RPBE//rev-vdW-DF2 gives the reaction Ru(dmbd)(CO)3(g) + 15 O3(g) → Ru(s) + 9 CO2(g) + 5 H2(g) + 15 O2(g) (dmbd: 2,3-dimethylbutadiene) (remark: this method missed its lab check, putting depositions too far uphill) a reaction energy (electronic) of -51.64 eV, a ΔG at 200 °C with each gas at 1 bar of -60.40 eV, a ΔG at 300 °C with each gas at 1 bar of -62.10 eV and a ΔG at 400 °C with each gas at 1 bar of -63.77 eV.
RPBE//rev-vdW-DF2 predicts that the reaction Rh(acac)(cod)(g) + 23/4 HCHO(g) → Rh(s) + 27/4 CH2CO(g) + CO(g) + 17/4 CH4(g) (acac: acetylacetonate, cod: 1,5-cyclooctadiene) (remark: this method missed its lab check, putting depositions too far uphill) has a reaction energy (electronic) of 0.10 eV, a ΔG at 200 °C with each gas at 1 bar of -4.80 eV, a ΔG at 300 °C with each gas at 1 bar of -5.71 eV and a ΔG at 400 °C with each gas at 1 bar of -6.62 eV.
r2SCAN+rVV10//rev-vdW-DF2 predicts that the reaction 2 Zn(C2H5)2(g) + MoO2I2(g) → Mo(s) + 2 Zn(C2H5)I(g) + C2H4(g) + 2 CO(g) + 3 H2(g) (remark: this method missed its lab check, putting depositions too far uphill) has a reaction energy (electronic) of 3.41 eV, a ΔG at 200 °C with each gas at 1 bar of -0.45 eV, a ΔG at 300 °C with each gas at 1 bar of -1.11 eV and a ΔG at 400 °C with each gas at 1 bar of -1.77 eV.
r2SCAN+rVV10//rev-vdW-DF2 gives the reaction Ir(acac)3(g) + 21/2 O2(g) → Ir(s) + 9 CO2(g) + 6 CO(g) + 15/2 H2(g) + 3 H2O(g) (acac: acetylacetonate) (remark: this method missed its lab check, putting depositions too far uphill) a reaction energy (electronic) of -32.14 eV, a ΔG at 200 °C with each gas at 1 bar of -42.97 eV, a ΔG at 300 °C with each gas at 1 bar of -44.87 eV and a ΔG at 400 °C with each gas at 1 bar of -46.79 eV.